Calculated properties

* Al7BN8 (space group Cm), Co on B's site, an ordered alloy: HSE06 nearest-neighbour Co–N distance, charge state +1 1.89 Å, magnitude of the Co displacement from its lattice site for defect charge +1 0.07 Å, nearest-neighbour Co–N distance, charge state 0 1.94 Å, magnitude of the Co displacement from its lattice site for defect charge 0 0.09 Å, nearest-neighbour Co–N distance, charge state -1 2.03 Å, magnitude of the Co displacement from its lattice site for defect charge -1 0.08 Å
* hydroxylated (-111) face of monoclinic-phase HfO2 bearing 2.3 terminal and 2.3 bridging OH groups per square nanometer, C atom (in C2H6ClSi; bonded to 3 H and Si; one of 2 alike) of reacted SiMe2Cl2 (split into C2H6ClSi (on Hf and O) and Cl (on Hf)), coverage 0.76 per nm²: r²SCAN on r²SCAN+rVV10 geometries (remark: other products may be lower) ground-state q_Bader(C) -0.77 e, final-state Bader charge of C, including the core-hole charge -1.41 e, Bader electron gain ΔN of the adsorbate in response to core ionization (overestimates the transferred charge) 0.15, spread of initial-state C 1s binding-energy shifts over like sites (maximum minus minimum) 0.33 eV